First-principles data

Calculations on cobalt disilicide (CoSi2) [Fm-3m, no. 225] (fluorite, under uniaxial compressive stress in the [100] direction) with r²SCAN yield a min. phonon freq. (12% compressive strain, small-supercell q-points, excl. Γ acoustic modes, imaginary if < 0) of 1.97 THz.
Calculations on the reaction Rh(CH2CHCH2)(CO)2(g) → Rh(s) + 3/2 C2H2(g) + 2 CO(g) + H2(g) with ωB97M(2) with measured sublimation enthalpies (remark: the same calculation in ωB97M-V missed its lab check) yield an enthalpy of reaction at 298 K of 3.64 eV.
Calculations on Al-site Mg next to an Al vacancy in alpha-alumina [R-3c, no. 167] (charge -1, spin 1/2, about C1 symmetry, nucleus: Al with 6 O at 1.82 to 2.03 Å, 1.86 Å from the atom with the most spin) with DD-PBE0 on HSE06 geometries (remark: the ground state is unsure) yield a ²⁷Al nuclear quadrupole coupling constant (NQCC) of -1.96 MHz and a net spin within the atom's Voronoi cell of -0.004 electrons.
With r2SCAN-D4//ωB97X-D3(BJ), we obtain for gaseous ScCp2 (name: bis(cyclopentadienyl)scandium) (remark: not checked against measurements) an ionisation energy (vertical) of 5.31 eV and an adiabatic IP of 5.17 eV.
With scalar-relativistic r2SCAN, we obtain for a single gas-phase pair of neutral Ag and Cs atoms (lowest-energy state found, classical scattering from the repulsive branch, as a function of c.m. collision energy) (remark: not checked against measurements) a momentum-transport cross section for collisions at 100 eV of 5.47 Å², a momentum-transport cross section for collisions at 300 eV of 3.58 Å², a momentum-transport cross section for collisions at 1000 eV of 2.06 Å² and a momentum-transport cross section for collisions at 3000 eV of 1.11 Å².
With r²SCAN, we obtain for H migration by the interstitial mechanism in Os [P63/mmc] (at the highest saddle for diffusion along [001], H next to 3 Os) a d_min(H-Os) of 1.69 Å, a shortest distance from H to any Os site of the undistorted host lattice of 1.58 Å and a jump length λ of the hydrogen atom of 2.16 Å.
With CCSD(T)//PBE0-D3(BJ), we obtain for the gas-phase reaction Rh(allyl)3 → Rh(allyl)2 + allyl (remark: not checked against measurements; the program warned about an electronic state) a BDE at 298 K of 229.8 kJ mol⁻¹.
Calculations on MoCl5 adsorbed on a full inhibitor layer of butyl(dimethylamino)dimethylsilane (bound by SiMe2(nBu)(NMe2) → SiC8H20N* + ½ H2; 2.0 per nm²), less one molecule per cell, on bare Mo(110) surface (1.54 nm² supercell) with transition-state theory on r2SCAN+rVV10 (remark: not checked against measurements; with estimated vibrations) yield an activation energy for molecular desorption from the Arrhenius equation at 400 °C of 6.63 eV, a log10 of the prefactor of molecular desorption in s⁻¹ at 400 °C of 18.1, a log10[k_des,mol (s⁻¹)] at 250 °C of -45.9, a log10[k_des,mol (s⁻¹)] at 400 °C of -31.6 and a log10[k_des,mol (s⁻¹)] at 550 °C of -22.6.